Compound; Case; Method; Remark; Activation energy relative to the separately adsorbed reactants [eV]
reaction MoO2(acac)2* + H* → MoO2(acac)* + Hacac* on Mo(110) precovered with 9.1 H per nm²; 1.75 nm² cell, Hacac: acetylacetone (enol), acac: acetylacetonate; r2SCAN+rVV10//rev-vdW-DF2; "the same calculation in rev-vdW-DF2 missed its lab check on clean surfaces' barriers; the barrier may be too high, as the path starts above the reactants' lowest state; the barrier may be too low, as DFT didn't follow the whole path; a lower path may have been missed; DFT didn't follow the whole path"; 2.30
the reaction CH2CHCH* + O* → CH2CHC* + OH* on Ru(0001); -; r2SCAN+rVV10//rev-vdW-DF2; the same calculation in rev-vdW-DF2 missed its lab check; 1.54
reaction Ir(MeCp)(cod)* + H* → Ir(cod)* + MeCpH* on Ir(111); MeCpH: 1-methylcyclopentadiene, cod: 1,5-cyclooctadiene; RPBE//rev-vdW-DF2; "the saddle is only one stage's, and another may be higher; DFT didn't follow the whole path"; 0.90